compound  symmetry  system  theory  remark  result
cyclo[CH(SiH3)CHCHCHCH] adsorbed on Co/Si-terminated CoSi(100)  -  -  r²SCAN+rVV10//rev-vdW-DF2  the same calculation in rev-vdW-DF2 missed its lab check on binding energies; some starts fell apart, so it may be short-lived; the slab's lower magnetic state isn't used  G_ads (harmonic), 10 Pa, 200 °C -1.01 eV; G_ads (harmonic), 10 Pa, 300 °C -0.72 eV; G_ads (harmonic), 10 Pa, 400 °C -0.43 eV
non-crystalline InGaZnO4  -  Zn atom (bonded to 4 O; 3.95 Å from the defect) at interstitial H (charge -1; as a hydroxyl; nearest metals Zn at 2.4 Å, Ga at 2.6 Å, In at 2.6 Å, In at 2.9 Å and Zn at 3.2 Å)  DFT-r2SCAN  such values missed their lab check; a learned potential made the glass; it may ionize in a larger cell; metals trap two of the electrons, and in HSE06 such forms are almost never as stable as charge +1; includes a lasting rearrangement of the glass; the sign means little, as η is near 1  electric quadrupole interaction constant C_Q(⁶⁷Zn) 20.3 MHz; EFG asymmetry parameter η 0.90
elementary step MoO2I* + * → MoOI* + O* on Mo3Si(110) with Si termination  -  -  RPBE//rev-vdW-DF2  this method puts whole depositions too far uphill  reaction energy with each species adsorbed separately 0.30 eV
MgCu4In  F-43m  r2SCAN structure  DFT-PBEsol  -  ⟨v_F⟩ 7.94 ×10⁵ m/s
a 3-atom Mo cluster on bare TiN(111), ending in Ti  -  lowest form found, unreacted with the surface  DFT-PBEsol  the same calculation in r2SCAN+rVV10 missed its lab check; includes a change of the slab's own moment; the program warned about an electronic state; the slab's magnetism may be an artefact  average adatom–adatom binding energy per atom of the cluster, isolated-adatom reference (positive = attractive) 0.84 eV; adatom detachment energy (one atom, final state an isolated adatom) 0.94 eV
tetragonal AlTiN2  I41/amd  copper diffusion via vacancies, ordered compound, not a random alloy, X_N–V_N pair (X = migrating atom)  RPBE on r²SCAN geometries  not checked against measurements; activation energies built on it missed their lab check  migration barrier in all three dimensions 3.21 eV; maximum saddle-point energy of the dopant-moving jumps, with the lowest dopant–vacancy pair as zero 1.58 eV
elementary step SiClI2* + * → SiClI* + I* on CoSi2(111) with Si termination  -  -  r²SCAN+rVV10//rev-vdW-DF2  the same calculation in rev-vdW-DF2 missed its lab check; the top lies below the separated reactants or products  activation energy (E_a) relative to the adsorbed reactant state -0.08 eV
B at the Σ11 (113)[1-10] symmetric tilt grain boundary in bcc Mo  -  1.01 solute atoms per nm²  DFT-PBEsol  the same calculation in r2SCAN missed its lab check  lowest segregation energy E_seg,min with respect to the most stable solute site in bulk Mo (negative if bound) -3.74 eV